Calculated properties

1. thermal ALD of Co on Co(0001) from Co(iPr-amd)2, then Zn(C2H5)2, doses: 10 Pa for 2 s then 100 Pa for 10 s, with 5 s purges, iPr-amd: N,N'-diisopropylacetamidinate: a mean-field microkinetic model on r2SCAN+rVV10//rev-vdW-DF2 (worse than guessing on published processes) (remark: this model missed its lab check; the precursor already loosens a ligand as it lands; the model has no sink for the precursor's carbon, so any that stays limits growth; the precursor may be bound too weakly, as this method favours another spin; saturation is unsure, as dense layers rebuild the surface; the cycles deposit an excess of the co-reactant's metal, with solid C favoured; the co-reactant alone keeps depositing its own metal) net Co deposition per ALD cycle at 100 °C 0.00 atoms/nm²
2. thermal ALD of CoSi2 on Co/Si-terminated CoSi2(110) using CpCo(CO)2 followed by SiH3CH3, doses: 10 Pa for 2 s then 100 Pa for 10 s, with 5 s purges: a mean-field microkinetic model on optB88-vdW//rev-vdW-DF2 (worse than guessing on published processes) (remark: this model missed its lab check; the precursor already loosens a ligand as it lands; the model has no sink for the precursor's carbon, so any that stays limits growth; no growth of CoSi2, with solid C favoured; that may be false, as this functional puts deposition too far uphill) net Co deposition per ALD cycle at 400 °C 0.00 atoms/nm², net Si deposition per ALD cycle at 400 °C 0.026 atoms/nm²